DFT results

formula & symmetry & case & theory & remark & result \\
\hline
SnHgCu$_{2}$SSe$_{3}$ & Amm2 & - & HSE & doubtful: it includes the strain energy of another functional's geometry & ΔE$_{f}$ -0.32 eV atom⁻¹ \\
MgSn$_{2}$Se$_{3}$ & C2/c, monoclinic & - & MACE-MPA-0 (machine-learned potential) & - & average volume per atom 25.8 Å³/atom \\
NiPbBr$_{6}$ & R$\bar{3}$, rhombohedral & - & GGA-PBEsol & - & min. optical phonon freq. at Γ (imag. as negative) 40.35 cm^-1 \\
CdIn$_{4}$P$_{4}$S & R3m, rhombohedral & +2% biaxial strain in the (0001) plane, other dimensions held & r²SCAN & - & hole effective mass m$_{h}$* harmonically averaged over directions 0.184 mₑ; E(ε) − E(0) 9.628 meV atom⁻¹; half-trace of the in-plane stress tensor (compression negative) 2.960 GPa \\
RbLi3S2 & C2/m & +2.25% biaxial strain in the (100) plane, other dimensions held & r²SCAN & - & E(ε) − E(0) 3.163 meV atom⁻¹; half-trace of the in-plane stress tensor (compression negative) 1.327 GPa \\
Zr$_{4}$HfSiN$_{2}$ & P$\bar{6}$m2, hexagonal & on the lattice of Ti4HfSiN2 & SevenNet-0 (machine-learned potential) & - & elastic stiffness c44 46.30 GPa; Poisson's ratio (Voigt–Reuss–Hill average) 0.439; polycrystalline longitudinal sound velocity 5.511 km/s; shear sound speed (polycrystalline) 1.815 km/s; Debye temperature from elastic constants 254.4 K \\
PtPd$_{8}$ & I4/mmm, tetragonal & - & GGA-PBEsol & - & N(E) within ~0.2 eV of E$_{F}$ 2.082 states/eV per atom \\
Ge$_{3}$H$_{12}$AlN & R3m, rhombohedral & - & DFT-LDA & doubtful: it includes the strain energy of another functional's geometry & ΔE$_{f}$ -0.01 eV atom⁻¹ \\